Simulation summary

According to DFT-PBEsol, monoclinic SnWTe₃Se in C2/m, monoclinic has a density of electronic states g(E) within roughly 0.4 eV on either side of the Fermi level of 0.518 states/eV per atom.
According to r2SCAN+D3(BJ), WMo2ReSe8 in Imm2 has a density of electronic states g(E) within roughly 0.4 eV on either side of the Fermi level of 0.211 states/eV per atom.
At the DFT-PBEsol level, a Ba_K center in tetragonal Cu₄KSe₃ in P4/mmm, tetragonal (substituted fraction x = 1/4) shows a density of electronic states g(E) within roughly 0.4 eV on either side of the Fermi level of 0.359 states/eV per atom.
According to DFT-PBEsol, a V_Hf⁰ center (next to 3 N) in trigonal Al₂Hf₄CN in P-3m1, trigonal (32-atom supercell) has a density of electronic states g(E) within roughly 0.4 eV on either side of the Fermi level of 0.350 states/eV per atom.
At the DFT (r2SCAN) level, trigonal Sn₂S₃Te in P3m1, trigonal shows a density of electronic states g(E) within roughly 0.4 eV on either side of the Fermi level of 0.227 states/eV per atom.
According to DFT-PBEsol, hexagonal NbTaN₂ in P-6m2, hexagonal has a density of electronic states g(E) within roughly 0.4 eV on either side of the Fermi level of 0.190 states/eV per atom.
According to DFT-PBE, C substituting for N (next to 2 Sc and 4 Zr) in Zr3ScN4 in Pm-3m (1 in 16) has a density of electronic states g(E) within roughly 0.4 eV on either side of the Fermi level of 0.290 states/eV per atom.
According to DFT-PBEsol, a sheet of Re₂Mo₂SeS₇ has a density of electronic states g(E) within roughly 0.4 eV on either side of the Fermi level of 0.328 states/eV per atom and a ΔE_mix vs. isostructural 2D MoReS₄ and 2D MoReSe₄ of -5.591 meV/atom.
According to DFT-PBE, a Pt_Au center in hexagonal Cu₃Au in P-6m2, hexagonal (with 25% platinum) (remark: doubtful) has a density of electronic states g(E) within roughly 0.4 eV on either side of the Fermi level of 0.329 states/eV per atom.
According to DFT (LDA), a sheet of Sn₃HfTe₄S₄ has a density of electronic states g(E) within roughly 0.4 eV on either side of the Fermi level of 0.225 states/eV per atom.
At the DFT-PBE level, Pd5AuAl9 in C2/m (close pair) shows a density of electronic states g(E) within roughly 0.4 eV on either side of the Fermi level of 0.227 states/eV per atom and a pair association energy (negative favors association) of 0.091 eV.
At the DFT-PBE level, orthorhombic NbTaV₂S₈ in Immm, orthorhombic shows a density of electronic states g(E) within roughly 0.4 eV on either side of the Fermi level of 0.647 states/eV per atom.